Cu (Fm3̄m), Mo-S pair (Mo on Cu's site and S on Cu's site), 108-site supercell, 4.53 Å apart, on lattice sites 4.37 Å apart, sharing 2 host neighbours
functional: r2SCAN
relaxation volume difference ΔΩ_rel (pair minus sum of isolated defects): -0.1 Å^3
largest displacement among the host lattice atoms: 0.06 Å
QTAIM atomic charge q(Mo): 0.55 e
d_min(Mo-Cu): 2.56 Å
offset Δr(Mo) from the lattice site: 0.02 Å
QTAIM atomic charge q(S): -0.75 e